Calculated properties

HSE06 hybrid DFT predicts that a sheet of BiSbSeTe2 in R3m (3 layers) (remark: doubtful) has an electron affinity of 5.0 eV.